Calculated properties

[GGA-PBEsol] Ag4Ta3NbO12 in Im-3m (remark: doubtful: the cell and its end members may not have kept one structure): E_mix (ref. AgTaO3 and AgNbO3, both Pm-3m) = 0.282 meV per atom